First-principles data

Crystal & Space group & Case & Theory & Remark & Result & experiment \\
\hline
pyrochlore lead titanate & - & - & r2SCAN+U & - & magnetization M 0.00 Bohr magnetons per atom & - \\
tetragonal yttrium cobalt nickel silicide (Y2Co3NiSi4) & P-4m2 & - & r²SCAN & - & V/N 14.6 Å3/atom & - \\
Ca3Y2SiS4 & C2/m & - & HSE & - & theoretical band gap E_g 0.67 eV & - \\
tetragonal intermetallic Ta2MoHg & P4/nmm & (001) surface plane & GGA-PBEsol & - & surface energy γ 0.66 J/m^2 & - \\
Zn2Al2Se5 & P21 & - & HSEsol & - & theoretical band gap E_g 3.04 eV & - \\
tetragonal intermetallic CoPt & P4/nmm & - & r²SCAN & - & mass density 15.98 g cm⁻³; E_coh 5.27 eV per atom; total DOS at the Fermi energy 0.835 per eV per atom & CoPt (P4/mmm): density 15.5 g/cm³ (permanent magnet grade) \\
orthorhombic FeSiAsP & Pnma & - & G₀W₀@r2SCAN (with r2SCAN's spin-orbit coupling added) & - & theoretical spin-orbit-corrected G0W0 minimum direct gap 0.67 eV; lowest direct bandgap relative to the fundamental bandgap (one-shot GW with spin-orbit interaction) 0.10 eV & - \\
rhombohedral chromium zirconium bromide (CrZr6Br12) & R-3 & - & r²SCAN & - & bulk elastic modulus 18 GPa & - \\
orthorhombic intermetallic ScFeCo & Imma & (121) surface plane & r²SCAN & - & work function 3.83 eV & - \\
CsTb3Cu8Ge8 & P4/mmm & - & r²SCAN & - & mass density 7.57 g cm⁻³; formation energy ΔE_cp relative to the most competing phases 66 meV per atom; total DOS at the Fermi energy 0.35 per eV per atom & - \\
trigonal cesium copper oxide (CsCu3O2) & P-3m1 & (0001) surface plane & r2SCAN+rVV10 & - & VBM depth below vacuum 2.14 eV & - \\
Mg2Al4B2O11 & C2/c & (31-1) surface & r²SCAN & perhaps lowered by a distortion & surface energy γ 1.11 J/m^2 & - \\
NiPtSiP2Se & Pca21 & - & r2SCAN+rVV10 & - & theoretical smallest direct band-gap energy E_g,dir 0.25 eV & - \\
tetragonal lutetium zinc gallium oxide (LuZnGaO4) & P4_122 & - & HSE & - & V/N 11.8 Å3/atom & - \\
In4TeSe3 & R3m & - & r2SCAN+rVV10 & - & mass density 5.48 g cm⁻³; formation energy ΔE_cp relative to the most competing phases 7 meV per atom; E_coh 3.23 eV per atom & - \\
triclinic Sn6CrGe6Te13 & P1 & - & r²SCAN & - & V/N 30.9 Å3/atom & - \\
monoclinic erbium palladium germanide (ErPd3Ge2) & C2/m & - & r²SCAN & 4f moments left out & magnetization M 0.00 Bohr magnetons per atom & - \\
GdTi4C2O4 & Cmcm & (001) surface & r²SCAN & - & surface energy γ 1.85 J/m^2 & - \\
triclinic lithium perrhenate (LiReO4) & P-1 & - & r²SCAN & - & magnetization M 0.00 Bohr magnetons per atom & - \\
orthorhombic ReCuAg2O4Te & P2_12_12_1 & - & r²SCAN & - & formation enthalpy -0.94 eV per atom & - \\
orthorhombic thallium indium fluoride (TlIn2F7) & Cmmm & - & r2SCAN+rVV10 & - & modulus of rigidity 34 GPa; Young's modulus 90 GPa & - \\
hexagonal titanium aluminum nitride (Ti2Al3N) & P6_3/mmc & - & GGA-PBEsol & - & V/N 14.2 Å3/atom & - \\
ZnGa2SnN4 & Pmn21 & (001) surface & r²SCAN & may be polar & surface energy γ 1.88 J/m^2 & - \\
Zr4GaSn3Po4 & P-42m & - & r²SCAN & - & mass density 8.95 g cm⁻³; formation energy ΔE_cp relative to the most competing phases 18 meV per atom; E_coh 4.27 eV per atom; total DOS at the Fermi energy 0.27 per eV per atom & - \\